K3NaFeWO8 (space group P3m1) by r2SCAN+U (remark: the crystal is unstable) => energy required to liberate one O₂ molecule -1.70 eV per molecule
Ba₂ZnNiO₅ (space group P6̄m2) by r2SCAN+U (remark: the crystal is unstable) => energy required to liberate one O₂ molecule 0.42 eV per molecule
TlTiTaO₆ (space group P2₁/c) by r2SCAN+U (remark: the crystal is unstable) => energy required to liberate one O₂ molecule 0.81 eV per molecule
Bi₄W₂TeO₁₅ (space group C2/c) by r2SCAN+U (remark: the crystal is unstable) => energy required to liberate one O₂ molecule 1.55 eV per molecule
Tl₂W₃O₁₂ (space group C2/c) by r2SCAN+U (remark: the crystal is unstable) => energy required to liberate one O₂ molecule -0.83 eV per molecule
K₂BiPaO₆ (space group F4̄3m) by r²SCAN (remark: the crystal is unstable) => energy required to liberate one O₂ molecule 1.07 eV per molecule
Sn₈W₈O₃₃ (space group P1) by r2SCAN+U (remark: the crystal is unstable) => energy required to liberate one O₂ molecule 3.69 eV per molecule
K₃PtO₄ (space group I4/mmm) by r²SCAN => energy required to liberate one O₂ molecule 1.81 eV per molecule, mass loss as O₂ in the first decomposition step 2.1 %